DFT results

| Compound | Symmetry | Case | Theory | Result |
|---|---|---|---|---|
| Y3IrCuNiAl3 | P-6 | - | PBEsol | ΔHf -0.64 eV atom⁻¹ |
| Cu4SiGeSe6 | Cm, no. 8 | - | AK13 | effective mass of electrons 0.19 mₑ |
| TaNb3W4 | I4mm, no. 107 | - | PBEsol | V/N 16.5 Å³/atom |
| LaAgZn2 | Pnma, no. 62 | (001) facet, 10.2 Å thin film | r²SCAN | mean NN distance 2.720 Å; geometric slab thickness excluding atomic radii 8.420 Å; shortest interatomic distance 2.555 Å |